Calculated properties

Q: What does LAK on r2SCAN geometries give for an In atom (bonded to 6 O at 2.05 to 2.28 Å) in amorphous In-Zn oxide (In:Zn = 2:1) (defect-free, quenched sample 6) (remark: such values missed their lab check, which had only other elements; a learned potential made the glass)?
A: The quadrupole coupling C_Q of ¹¹⁵In is -245 MHz.

Q: What does LAK on r2SCAN geometries give for an In atom (bonded to 6 O; 3.76 Å from the defect) (the higher in coupling of 2 such) at an O vacancy with one H 4.6 Å away (charge +1; as H on metal; the missing O was bonded to 1 In and 3 Zn; the metals nearest to the vacant site are Zn at 1.9 Å, Zn at 2.3 Å, In at 2.6 Å, Zn at 2.9 Å and Ga at 3.2 Å) in amorphous phase of InGaZnO4 (270 K/ps quench) (remark: such values missed their lab check, which had only other elements; a learned potential made the glass; includes a lasting rearrangement of the glass)?
A: The quadrupole coupling C_Q of ¹¹⁵In is -97 MHz.

Q: What does HSE06 on r2SCAN geometries give for an In atom (bonded to 5 O; 3.39 Å from the defect) at an O vacancy holding one H (charge +1; as H on metal; the missing O was bonded to 3 In and 1 Zn; nearest metals In at 2.1 Å, In at 2.2 Å, In at 2.6 Å, Zn at 3.3 Å and In at 3.4 Å) in amorphous In-Zn-O with In:Zn = 5:1 (remark: such values missed their lab check, which had only other elements; a learned potential made the glass)?
A: The quadrupole coupling C_Q of ¹¹⁵In is 280 MHz.

Q: What does r2SCAN with semicore states give for an In atom (bonded to 5 O at 2.11 to 2.21 Å) in amorphous In-Ga oxide (In:Ga = 1:1) (defect-free, quenched sample 8) (remark: such values missed their lab check, which had only other elements; a learned potential made the glass)?
A: The quadrupole coupling C_Q of ¹¹⁵In is 139 MHz.

Task: estimate the LAK on r2SCAN geometries result for an In atom (bonded to 5 O; to 6 O without the defect; 3.89 Å from the defect) at interstitial H (charge -1; as a hydroxyl; nearest metals In at 2.5 Å, In at 2.6 Å, In at 2.6 Å, In at 2.7 Å and In at 3.0 Å) in amorphous form of In2O3 (remark: such values missed their lab check, which had only other elements; a learned potential made the glass; it may ionize in a larger cell; metals trap two of the electrons, and in HSE06 such forms are almost never as stable as charge +1; includes a lasting rearrangement of the glass).
Answer: quadrupole coupling C_Q of ¹¹⁵In 192 MHz

Q: What does LAK on r2SCAN geometries give for an In atom (bonded to 6 O; 3.81 Å from the defect) at an O vacancy holding two H (charge 0; as two H on metals; the missing O was bonded to 2 In, 1 Ga and 1 Zn; nearest metals Zn at 1.7 Å, Ga at 2.0 Å, In at 2.8 Å, In at 2.8 Å and In at 3.2 Å) in amorphous multicomponent oxide with In, Ga and Zn cations in a mole ratio of 3:2:1 (remark: such values missed their lab check, which had only other elements; a learned potential made the glass; includes a lasting rearrangement of the glass)?
A: The quadrupole coupling C_Q of ¹¹⁵In is 252 MHz.

Task: estimate the HSE06 on r2SCAN geometries result for an In atom (bonded to 5 O; to 6 O without the defect; 2.51 Å from the defect) at an O vacancy (charge +2; the missing O was bonded to 2 In and 1 Ga; nearest metals Ga at 2.0 Å, In at 2.5 Å, In at 3.0 Å, In at 3.2 Å and Ga at 3.4 Å) in amorphous In-Ga oxide (In:Ga = 3:1) (remark: such values missed their lab check, which had only other elements; a learned potential made the glass; includes a lasting rearrangement of the glass).
Answer: quadrupole coupling C_Q of ¹¹⁵In -295 MHz

Task: estimate the r2SCAN with semicore states result for an In atom (bonded to 5 O at 2.10 to 2.22 Å) in amorphous multicomponent oxide with In, Ga and Zn cations in a mole ratio of 2:3:1 (melt-quench model no. 7, without defects) (remark: such values missed their lab check, which had only other elements; a learned potential made the glass).
Answer: quadrupole coupling C_Q of ¹¹⁵In 206 MHz

Task: estimate the LAK on r2SCAN geometries result for an In atom (bonded to 6 O; 2.67 Å from the defect) at interstitial H (charge +1; as a hydroxyl; nearest metals Zn at 2.4 Å, Ga at 2.4 Å, In at 2.4 Å, Zn at 2.6 Å and In at 2.7 Å) in amorphous multicomponent oxide with In, Ga and Zn cations in a mole ratio of 2:1:3 (remark: such values missed their lab check, which had only other elements; a learned potential made the glass; includes a lasting rearrangement of the glass).
Answer: quadrupole coupling C_Q of ¹¹⁵In 220 MHz

Q: What does LAK on r2SCAN geometries give for an In atom (bonded to 6 O; 2.81 Å from the defect) at interstitial H (charge -1; as a hydroxyl; nearest metals Ga at 2.4 Å, Zn at 2.5 Å, In at 2.6 Å, In at 2.8 Å and In at 2.9 Å) in amorphous In-Ga-Zn oxide (In:Ga:Zn = 3:1:1) (remark: such values missed their lab check, which had only other elements; a learned potential made the glass; it may ionize in a larger cell; metals trap two of the electrons, and in HSE06 such forms are almost never as stable as charge +1; includes a lasting rearrangement of the glass)?
A: The quadrupole coupling C_Q of ¹¹⁵In is -209 MHz.

Task: estimate the r2SCAN meta-GGA result for an In atom (bonded to 6 O; 3.79 Å from the defect) at an O vacancy holding two H (charge 0; as two H on metals; the missing O was bonded to 3 In and 1 Ga; nearest metals Ga at 1.8 Å, In at 2.3 Å, In at 2.4 Å, In at 2.5 Å and In at 3.6 Å) in amorphous multicomponent oxide with In, Ga and Zn cations in a mole ratio of 10:1:1 (remark: such values missed their lab check, which had only other elements; a learned potential made the glass; includes a lasting rearrangement of the glass).
Answer: quadrupole coupling C_Q of ¹¹⁵In 233 MHz and field-gradient asymmetry η 0.74

Q: What does HSE06 on r2SCAN geometries give for an In atom (bonded to 6 O; 3.89 Å from the defect) at an O vacancy (charge +2; the missing O was bonded to 3 In and 1 Ga; nearest metals Ga at 2.3 Å, In at 2.6 Å, In at 2.6 Å, In at 2.6 Å and Zn at 2.7 Å) in amorphous multicomponent oxide with In, Ga and Zn cations in a mole ratio of 4:1:1 (remark: such values missed their lab check, which had only other elements; a learned potential made the glass)?
A: The quadrupole coupling C_Q of ¹¹⁵In is -278 MHz.